First-principles data

At the LDA level, Sn substituting for As (next to 3 Ga and 1 In) in InGa3N2As2 [Pm] (1 in 8) (remark: doubtful: it includes the strain energy of another functional's geometry) shows a ΔE$_{sub}$ of 1.65 eV.
At the PBEsol level, As-site Sn (site 2 of 5) in In$_4$Al$_3$P$_2$As$_5$ [P1] (1 in every 10 substituted) (remark: doubtful) shows a ΔE$_{sub}$ of 1.50 eV.
According to LDA, Sn-site In (site 5 of 5) in Sn$_5$Ge$_3$Si$_4$ [Pm] (1 in every 10 substituted) (remark: doubtful: it includes the strain energy of another functional's geometry) has a ΔE$_{sub}$ of 0.23 eV.
At the r²SCAN+SOC level, Cl substituting for Se (next to 3 Zr) in ZrPtSe2Te2 [P3m1] (1 in 8) (remark: doubtful: it includes the strain energy of another functional's geometry) shows a ΔE$_{sub}$ of -0.37 eV.
According to SCAN+rVV10, Zn-site Hg in ordered Mg$_{0.75}$Zn$_{0.25}$Pt [C2/m] (1 in every 4 substituted) (remark: doubtful: it includes the strain energy of another functional's geometry) has a ΔE$_{sub}$ of 1.48 eV.
According to HSE06, W substituting for Sc (3-fold site) in Sc3C2Sb [P63/mmc] (1 in 18) (remark: doubtful: the cells may differ in a second way, such as a distortion that only some of them made, so their differences needn't come from the stated change) has a ΔE$_{sub}$ of -0.42 eV.
At the PBEsol level, Hg-site Au in wurtz-stannite Cu$_2$HgSiS$_4$ (1 in every 4 substituted) shows a ΔE$_{sub}$ of 0.68 eV.
According to r²SCAN+D3(BJ)-ATM, Bi substituting for S in beta-HgS [F-43m] (1 in 16) has a ΔE$_{sub}$ of 2.01 eV.
At the HSE06 level, Si substituting for Ga in Ca4Ag2InGa [R-3m] (1 in 4) shows a ΔE$_{sub}$ of -0.05 eV.
At the PBEsol level, Nb-site Zn in Cu3Au-type NbIr$_3$ (1 in every 8 substituted) (remark: doubtful) shows a ΔE$_{sub}$ of 2.21 eV.
According to PBEsol, Si-site Ga (next to 3 Co, 4 Hf, 1 Nb and 1 Si) in HfNbCoSi$_2$ [C2/m] (1 in every 12 substituted) has a ΔE$_{sub}$ of 1.24 eV.
At the r²SCAN+D3(BJ)-ATM level, Cl-site Se (1-fold site) in K$_4$Ru$_2$OCl$_{10}$ [I4/mmm] (1 in every 20 substituted) (remark: doubtful: it includes the strain energy of another functional's geometry) shows a ΔE$_{sub}$ of 2.15 eV.
At the HSE06 level, O substituting for P (site 3 of 3) in In2NP [Cm] (1 in 9) shows a ΔE$_{sub}$ of -1.68 eV.
At the r²SCAN+SOC level, Ta-site Zr in D022 TaAl$_3$ (1 in every 9 substituted) shows a ΔE$_{sub}$ of -0.45 eV.
According to r²SCAN, Cd-site Zn in Ag$_2$CdSiS$_4$ [Pmn2$_1$] (1 in every 4 substituted) has a ΔE$_{sub}$ of -0.15 eV.
At the PET-OMAD-S (machine-learned potential) level, S-site Se (site 1 of 2) in Sc$_4$S$_3$ [Cmmm] (1 in every 12 substituted) shows a ΔE$_{sub}$ of 0.79 eV.
According to SCAN+rVV10, Y substituting for La in La3CSb [Pm-3m] (1 in 24) (remark: doubtful: it includes the strain energy of another functional's geometry) has a ΔE$_{sub}$ of -0.02 eV.
According to WC, Te-site As (site 6 of 6) in Cd$_2$ZnTe$_3$ [P1] (1 in every 12 substituted) (remark: doubtful: it includes the strain energy of another functional's geometry) has a ΔE$_{sub}$ of 1.13 eV.
At the LAK level, Mg-site Ca in MgRh$_2$ [Fd$\bar{3}$m] (1 in every 8 substituted) (remark: doubtful: it includes the strain energy of another functional's geometry) shows a ΔE$_{sub}$ of -0.63 eV.
According to OFR2, W-site Hf in tetragonal BaWO$_4$ (1 in every 8 substituted) (remark: doubtful: it includes the strain energy of another functional's geometry) has a ΔE$_{sub}$ of 2.29 eV.
At the r²SCAN+SOC level, Bi-site S in La$_2$AsBi [R$\bar{3}$m] (1 in every 7 substituted) (remark: doubtful: it includes the strain energy of another functional's geometry) shows a ΔE$_{sub}$ of -2.28 eV.
According to PBEsol, Ta-site Ti in TaNb$_2$AlB$_8$ [P6/mmm] (1 in every 4 substituted) has a ΔE$_{sub}$ of -1.47 eV.
According to PBEsol, Te-site As (site 2 of 2) in Ge$_7$S$_3$Se$_2$Te$_2$ [P1] (1 in every 4 substituted) has a ΔE$_{sub}$ of 0.28 eV.
At the optB88-vdW level, Y-site Zr (8-fold site) in Y$_5$Ge$_3$ [P6$_3$/mcm] (1 in every 20 substituted) (remark: doubtful: it includes the strain energy of another functional's geometry) shows a ΔE$_{sub}$ of 0.50 eV.